ZrMoN2 [P-6m2], neutral N vacancy (next to 2 Mo and 3 Zr), 32-atom cell, from the pure elements
functional: r2SCAN
formation enthalpy: 1.98 eV

tetragonal MgGa2Al2 [#139]
functional: HISS
density of electronic states g(E) within roughly 0.2 eV on either side of the Fermi level: 0.236 states/eV per atom

hexagonal MgZr4InC2 [#187], neutral In vacancy (V_In), 32-atom cell
functional: r2SCAN+SOC
density of electronic states g(E) within roughly 0.4 eV on either side of the Fermi level: 0.558 states/eV per atom

trigonal Co3PdNi2 [#156]
functional: HSE06
maximum atom-resolved spin moment: 2.185 μ_B

orthorhombic Pt2NiCu9 [#65]
functional: PBEsol
density of electronic states g(E) within roughly 0.4 eV on either side of the Fermi level: 0.602 states/eV per atom

tetragonal BeZnGe2As4(100) surface [#121], 13.8 Å film
functional: WC
workfunction: 4.45 eV

θ-Al2O3, Fe dopant on an Al site (Fe_Al) (4-fold site), 1 in 16
functional: PBEsol+DMFT
maximum dynamically screened moment of a d shell in the paramagnetic state: 4.673 μ_B
largest instantaneous d-shell moment m_inst: 4.703 μ_B

orthorhombic La3LuNi4Sn2 [#38]
functional: r2SCAN
mean atomic volume: 21.5 Å3/atom

RbKAlF5 [Pmmm]
functional: LC-ωPBE
calculated width of the largest electronic gap close to E_F: 13.97 eV
calculated highest occupied to lowest unoccupied eigenvalue gap: 13.97 eV

orthorhombic V2TiMoS8 [#25], neutral Mo-on-vanadium antisite (Mo_V) (site 1 of 2), 24-atom cell, from the pure elements
functional: HSE06+D3(BJ)
remark: doubtful: it includes the strain energy of another functional's geometry
formation enthalpy: 0.52 eV

hexagonal YScCSe [#186]
functional: r2SCAN
a-axis lattice constant: 3.642 Å
c lattice constant: 12.77 Å
crystal density: 5.090 g/cm3
nearest-neighbor distance averaged over all atoms: 2.528 Å
separation of the closest pair of atoms: 2.425 Å

hexagonal LaNiIn(10-10) surface [#189], 19.2 Å film
functional: PET-OMat-S (machine-learned potential)
surface energy per unit area: 0.92 J/m²